First-principles data

crystal; space group; system; theory; remark; maximum zone-center phonon frequency (no LO-TO splitting) [cm-1]
alpha-AlLiO2; R-3m; +2.4% uniaxial deformation along [1-100]; vdW-DF-C09; without LO-TO splitting; 712